First-principles data

V_O near the interface of amorphous Al₂O₃ deposited on monolayer WSe₂, a-Al₂O₃ side, 2.5 Å from interface 2, site with 3 Al nearest neighbors
functional: r2SCAN+rVV10
remark: one site in one model; shallow levels aren't counted; a lower structure may be missing
thermodynamically stable charge state for a Fermi energy at the VBM of single-layer WSe₂: 2 e
q_stable (EF = E_CBM of monolayer WSe₂): 0.00 e

interstitial H near the interface of h-BN on monolayer WSe2, 3.3 Å into the h-BN from interface 2, bonded to 1 N at charge +1, bonded to 2 B at charge -1
functional: r2SCAN+rVV10
remark: one site in one model; shallow levels aren't counted; includes a wider rearrangement of the stack
thermodynamically stable charge state for a Fermi energy at the VBM of single-layer WSe₂: 1 e
q_stable (EF = E_CBM of monolayer WSe₂): -1 e